At the r2SCAN level, a neutral Pd vacancy (next to 4 Ag and 8 Pd) in Pd6AuAg in P4/mmm (32-atom cell) shows a DOS within ~0.4 eV of E<sub>F</sub> of 1.111 states/eV per atom.
At the vdW-DF-cx level, Sc<sub>4</sub>RuPd<sub>2</sub>Zn in C2/m shows a DOS within ~0.4 eV of E<sub>F</sub> of 0.616 states/eV per atom.
At the OFR2 level, Heusler NbNi<sub>2</sub>Sn shows a DOS within ~0.4 eV of E<sub>F</sub> of 0.683 states/eV per atom.
According to PBEsol, Fe<sub>2</sub>NiAl<sub>3</sub> in P4/mmm has a DOS within ~0.4 eV of E<sub>F</sub> of 0.799 states/eV per atom, a spin polarization near E<sub>F</sub> of -37.71 % and a highest spin moment of any atom of 0.480 Bohr magnetons.
At the r²SCAN+D3(BJ) level, the Li<sub>i</sub><sup>×</sup> defect in ZrSnS<sub>3</sub>Te in P3m1 (supercell of 24 atoms) shows a DOS within ~0.4 eV of E<sub>F</sub> of 0.246 states/eV per atom.
According to r²SCAN+rVV10, Mn2IrCo2NiGa2 in P-4m2 has a DOS within ~0.4 eV of E<sub>F</sub> of 0.409 states/eV per atom, a spin polarization near E<sub>F</sub> of 35.50 % and a highest spin moment of any atom of 3.396 Bohr magnetons.
According to HSE06, RuPt<sub>4</sub>Al<sub>2</sub> in I4mm has a DOS within ~0.4 eV of E<sub>F</sub> of 0.509 states/eV per atom.
At the r²SCAN+SOC level, the W<sub>Zr</sub> defect in Hf<sub>3</sub>ZrRh<sub>2</sub> in P4mm (sublattice concentration 1/4) shows a DOS within ~0.4 eV of E<sub>F</sub> of 0.658 states/eV per atom.